Computed values

Calculations on a Ga substitutional on C in 4H-SiC (Wyckoff 2b site, 4-fold coordinated by Si, mean neighbour distance 1.88 Å) with DD-RSH-CAM (remark: this method missed its lab check on levels) yield an emission FWHM at 300 K for hole capture in charge state -1 of 0.43 eV.